monoclinic Zn2Cd4STe5 in No. 8, Se on the Te site (SeTe) (site 1 of 5), sublattice concentration 1/15 / r2SCAN meta-GGA / cell parameter a: 19.37 Å / b lattice parameter: 4.425 Å / lattice constant c: 8.860 Å / mean distance between the dopant and its 4 nearest neighbours: 2.614 Å / ΔV_atom/V_atom: -1.127 %
Zn2SeTe in Cm / r2SCAN meta-GGA / cell parameter a: 15.45 Å / b lattice parameter: 4.164 Å / lattice constant c: 9.917 Å
laitakarite (Bi4Se3) in No. 166, Sc on the Bi site (ScBi) (6-fold site), sublattice concentration 1/16 / r2SCAN+D3(BJ) / cell parameter a: 4.244 Å / lattice constant c: 40.82 Å / mean distance between the dopant and its 6 nearest neighbours: 2.777 Å / ΔV_atom/V_atom: -0.930 %
orthorhombic Al2PdPtZr2 in No. 38 / r2SCAN meta-GGA / cell parameter a: 5.790 Å / b lattice parameter: 4.536 Å / lattice constant c: 7.861 Å / mass per unit volume: 8.653 g cm⁻³ / avg. NN distance rNN: 2.707 Å / mean Al–neighbor distance (11 nearest neighbors): 2.873 Å
BeCd3S4 in I-42m / r2SCAN meta-GGA / cell parameter a: 5.633 Å / lattice constant c: 11.12 Å
monoclinic TaS5 in No. 11 / r2SCAN+D3(BJ) / cell parameter a: 3.460 Å / b lattice parameter: 11.82 Å / lattice constant c: 6.482 Å / mass per unit volume: 4.434 g cm⁻³ / avg. NN distance rNN: 2.161 Å / conventional-cell β: 105.4 degrees
Mo3Co2NiSi3 in P3m1 / r2SCAN meta-GGA / cell parameter a: 3.794 Å / lattice constant c: 10.20 Å / mass per unit volume: 7.164 g cm⁻³ / avg. NN distance rNN: 2.341 Å / separation of the closest pair of atoms: 2.258 Å
triclinic ZnCd5S2Te4 in No. 1, P on the Te site (PTe) (site 3 of 4), sublattice concentration 1/8 / r2SCAN meta-GGA / cell parameter a: 4.335 Å / b lattice parameter: 7.628 Å / lattice constant c: 11.63 Å / mean distance between the dopant and its 4 nearest neighbours: 2.472 Å / ΔV_atom/V_atom: -3.008 %